[HSE12] tetragonal La4InTe3 (space group I4/mmm, #139): density of states within about 0.2 eV of the Fermi level = 0.286 states/eV per atom
[r2SCAN-L] Hf3Mn2Pd (space group P4/mmm): density of states within about 0.2 eV of the Fermi level = 0.470 states/eV per atom
[DFT-r2SCAN] tetragonal Cd4SnSe5 (1 0 0) (space group I4/mmm, #139), 6.0 Å thick (remark: doubtful): density of states within about 0.2 eV of the Fermi level = 0.267 states/eV per atom
[DFT-HSE06] monoclinic Mg2IrZn2 (0 0 1) (space group C2/c, #15), 9.9 Å thick: density of states within about 0.2 eV of the Fermi level = 0.267 states/eV per atom
[r2SCAN+SOC] tetragonal ThZn4 (space group I4/mmm, #139): density of states within about 0.2 eV of the Fermi level = 0.449 states/eV per atom
[DFT-HSE06] tetragonal Rh8Pd (space group I4/mmm, #139): density of states within about 0.2 eV of the Fermi level = 1.018 states/eV per atom
[SCAN+rVV10] tetragonal MoIr (1 1 0) (space group P4/mmm, #123), 9.7 Å thick: density of states within about 0.2 eV of the Fermi level = 0.825 states/eV per atom
[WC] hexagonal SrPt2Ge (space group P6_3/mmc, #194): density of states within about 0.2 eV of the Fermi level = 0.477 states/eV per atom